First-principles data

The (010) surface of CrNb5 [Cmmm] (20.0 Å thick) was studied in r2SCAN, where its surface formation energy equals 2.17 J/m^2.
The (100) surface of LaPd6Te2 [I4mm] (4.1 Å film) was studied in PET-MAD-S 1.6 (machine-learned potential), where its surface formation energy equals 0.93 J/m^2.
The (110) surface of Pd4Te [P-421c] (3.8 Å thick) was studied in r2SCAN+SOC (remark: doubtful: it includes the strain energy of another functional's geometry), where its surface formation energy equals 1.29 J/m^2.
Within TM, the (100) surface of CoLuO3 perovskite [Pnma] (10.8 Å thick) (remark: doubtful: it includes the strain energy of another functional's geometry) is found to have a surface formation energy of 1.98 J/m^2.
The (100) surface of MoTa [P4/nmm] (6.4 Å thick) was studied in r2SCAN+SOC (remark: doubtful: it includes the strain energy of another functional's geometry), where its surface formation energy equals 3.53 J/m^2.
The (10-10) surface of Pt2Fe [P-62m] (6.4 Å thick) was studied in EAM (force field), where its surface formation energy equals 2.39 J/m^2.
Within r2SCAN, the (100) surface of Ga5PAs2Sb2 [I-4m2] (8.2 Å thick) is found to have a surface formation energy of 0.62 J/m^2.
Within PET-OMat-S (machine-learned potential), the (001) surface of Ni3P [Cmcm] (13.1 Å thick) is found to have a surface formation energy of 1.94 J/m^2.
The (10-10) surface of KBiTe2 [R-3m] (5.2 Å film) was studied in LDA (remark: doubtful: it includes the strain energy of another functional's geometry), where its surface formation energy equals 0.56 J/m^2.
The (10-10) surface of PtCu2 [P-3m1] (9.2 Å film) was studied in r2SCAN, where its surface formation energy equals 1.86 J/m^2.
The (110) surface of MnCrVGe [F-43m] (4.1 Å thick) was studied in r2SCAN+rVV10 (remark: doubtful: it includes the strain energy of another functional's geometry), where its surface formation energy equals 1.95 J/m^2.
The (0001) surface of MgGa2 [P63/mmc] (6.8 Å film) was studied in mBEEF (remark: doubtful: it includes the strain energy of another functional's geometry), where its surface formation energy equals 1.35 J/m^2.
Within WC, the (010) surface of CdTe [Pbca] (4.6 Å thick) (remark: doubtful: it includes the strain energy of another functional's geometry) is found to have a surface formation energy of 0.16 J/m^2.
The (010) surface of FeCo5Ni12 [Cmmm] (10.5 Å film) was studied in PBEsol, where its surface formation energy equals 2.59 J/m^2.
Within LDA, the (010) surface of YWO4 [C2/c] (16.4 Å film) (remark: doubtful: it includes the strain energy of another functional's geometry) is found to have a surface formation energy of 1.18 J/m^2.
The (311) surface of cubic GaPu3 (6.7 Å thick) was studied in LDA (remark: not the ground state), where its surface formation energy equals 1.66 J/m^2.